Within r2SCAN+SOC, D022 TaNi3 (I4/mmm) (-1.2% biaxial strain in the (100) plane) is found to have a density of states within about 0.2 eV of the Fermi level of 0.370 states/eV per atom, a mean Fermi velocity of 4.460 10⁵ m/s, an energy relative to the unstrained cell of 3.371 meV/atom and a mean in-plane stress, positive in tension of -3.789 GPa.
PtCo₂Si₂ (platinum cobalt silicide) (P4/mbm, No. 127) was studied in GGA-PBEsol, where its elastic constant C33 equals 426.1 GPa, its elastic constant C44 equals 70.63 GPa, its Poisson's ratio (Hill average) equals 0.339, its longitudinal speed of sound in a polycrystal equals 5.858 km/s, its transverse speed of sound in a polycrystal equals 2.891 km/s and its elastic Debye temperature equals 427.0 K.